Simulation summary

stannite ZnAg$_2$SiSe$_4$, temperature: 300 by derived from AMSET without the carriers' screening of phonons (r2SCAN's bands fitted to HSE06's, with spin-orbit coupling), and from the phonons' Boltzmann equation (r2SCAN) -> peak figure of merit with holes at 600 K for the lattice scaled from 300 K 0.95
ordered GeSe$_{0.5}$S$_{0.5}$ in Pmc2$_1$, orthorhombic, temperature: 300 by derived from AMSET without the carriers' screening of phonons (r2SCAN's bands fitted to HSE06's, with spin-orbit coupling), and from the phonons' Boltzmann equation (r2SCAN+rVV10) -> peak figure of merit with holes at 600 K for the lattice scaled from 300 K 0.27
Sn$_2$CuIrRhZr$_2$Li in R3m, rhombohedral, temperature: 300 by derived from AMSET without the carriers' screening of phonons (r2SCAN's bands fitted to HSE06's, with spin-orbit coupling), and from the phonons' Boltzmann equation (r2SCAN+rVV10) -> peak figure of merit with holes at 600 K for the lattice scaled from 300 K 3.00
Pb$_4$CaSe$_5$ in P4/nmm, tetragonal by derived from AMSET without the carriers' screening of phonons (r2SCAN's bands fitted to HSE06's, with spin-orbit coupling), and from the phonons' Boltzmann equation (r2SCAN+rVV10) -> peak figure of merit with holes at 600 K for the lattice scaled from 300 K 0.63
HgCuAgSiTe$_4$ in I$\bar{4}$, tetragonal, temperature: 300 by derived from AMSET without the carriers' screening of phonons (r2SCAN's bands fitted to HSE06's, with spin-orbit coupling), and from the phonons' Boltzmann equation (r2SCAN) -> peak figure of merit with holes at 600 K for the lattice scaled from 300 K 1.14
HfCu$_2$Se$_3$ in C2/m, monoclinic, temperature: 300 by derived from AMSET without the carriers' screening of phonons (r2SCAN's bands fitted to HSE06's, with spin-orbit coupling), and from the phonons' Boltzmann equation (r2SCAN+rVV10) -> peak figure of merit with holes at 600 K for the lattice scaled from 300 K 0.43
HgIn4P4S in R3m by derived from AMSET without the carriers' screening of phonons (r2SCAN's bands fitted to HSE06's, with spin-orbit coupling), and from the phonons' Boltzmann equation (r2SCAN+rVV10) -> peak figure of merit with holes at 600 K for the lattice scaled from 300 K 0.28
CdI2-type NiO$_2$ by derived from AMSET without the carriers' screening of phonons (r2SCAN's bands fitted to HSE06's, with spin-orbit coupling), and from the phonons' Boltzmann equation (r2SCAN+U+rVV10) -> peak figure of merit with holes at 600 K for the lattice scaled from 300 K 0.010
ordered Mg$_{0.25}$Cd$_{0.5}$Zn$_{0.25}$Sb in Pc, monoclinic, temperature: 300 by derived from AMSET without the carriers' screening of phonons (r2SCAN's bands fitted to HSE06's, with spin-orbit coupling), and from the phonons' Boltzmann equation (r2SCAN) -> peak figure of merit with holes at 600 K for the lattice scaled from 300 K 0.93
CuCdAlTe3 in Cm by derived from AMSET without the carriers' screening of phonons (r2SCAN's bands fitted to HSE06's, with spin-orbit coupling), and from the phonons' Boltzmann equation (r2SCAN+rVV10) -> peak figure of merit with holes at 600 K for the lattice scaled from 300 K 0.25
MgHgCd2Se4 in I-42m by derived from AMSET without the carriers' screening of phonons (r2SCAN's bands fitted to HSE06's, with spin-orbit coupling), and from the phonons' Boltzmann equation (r2SCAN+rVV10) -> peak figure of merit with holes at 600 K for the lattice scaled from 300 K 0.54
AlGaAuAgTe$_4$ in I$\bar{4}$, tetragonal, temperature: 600, bands: hse06, carriers: holes, doping: 19 by derived from AMSET without the carriers' screening of phonons (r2SCAN's bands fitted to HSE06's, with spin-orbit coupling), and from the phonons' Boltzmann equation (r2SCAN) -> peak figure of merit with holes at 600 K for the lattice scaled from 300 K 1.46